DFT results

Within MS2, monoclinic hafnium(IV) oxide (remark: doubtful: it includes the strain energy of another functional's geometry) is found to have an energy relative to the fluorite structure of -81.53 meV/atom.
Within SevenNet-0 (machine-learned potential), antipolar orthorhombic zirconium(IV) oxide is found to have an energy relative to the fluorite structure of -57.07 meV/atom.
ceric oxide (CeO2) (P4_2/mnm, No. 136) was studied in DFT (PBEsol), where its energy relative to the fluorite structure equals 176.8 meV/atom.